With PBEsol + spin-orbit coupling, we obtain for breithauptite (NiSb) [P63/mmc] a T<sub>c</sub> assuming an effective Coulomb repulsion μ* of 0.10 of 0.00 K and a T<sub>c</sub> assuming an effective Coulomb repulsion μ* of 0.16 of 0.00 K.
Calculations on La<sub>2</sub>PtAuAl<sub>6</sub> intermetallic [P4mm] with PBEsol + spin-orbit coupling yield a T<sub>c</sub> assuming an effective Coulomb repulsion μ* of 0.10 of 0.41 K and a T<sub>c</sub> assuming an effective Coulomb repulsion μ* of 0.16 of 0.00 K.
Calculations on B2 TlLa with PBEsol + spin-orbit coupling yield a T<sub>c</sub> assuming an effective Coulomb repulsion μ* of 0.10 of 0.43 K and a T<sub>c</sub> assuming an effective Coulomb repulsion μ* of 0.16 of 0.11 K.
Calculations on BaCaMg17 [R3m] with r²SCAN yield a T<sub>c</sub> assuming an effective Coulomb repulsion μ* of 0.10 of 0.11 K and a T<sub>c</sub> assuming an effective Coulomb repulsion μ* of 0.16 of 0.00 K.
Calculations on C40 TaSi2 [P6222] with PBEsol + spin-orbit coupling yield a T<sub>c</sub> assuming an effective Coulomb repulsion μ* of 0.10 of 1.0 K and a T<sub>c</sub> assuming an effective Coulomb repulsion μ* of 0.16 of 0.14 K.
Calculations on Ba5Al5Sn [P-6m2] with PBEsol + spin-orbit coupling yield a T<sub>c</sub> assuming an effective Coulomb repulsion μ* of 0.10 of 0.20 K and a T<sub>c</sub> assuming an effective Coulomb repulsion μ* of 0.16 of 0.00 K.
With PBEsol + spin-orbit coupling, we obtain for SrMg<sub>2</sub>Au intermetallic [Cmcm] a T<sub>c</sub> assuming an effective Coulomb repulsion μ* of 0.10 of 0.00 K and a T<sub>c</sub> assuming an effective Coulomb repulsion μ* of 0.16 of 0.00 K.
Calculations on D03 WTa<sub>3</sub> [Fm-3m] with r²SCAN yield a T<sub>c</sub> assuming an effective Coulomb repulsion μ* of 0.10 of 4.4 K and a T<sub>c</sub> assuming an effective Coulomb repulsion μ* of 0.16 of 2.1 K.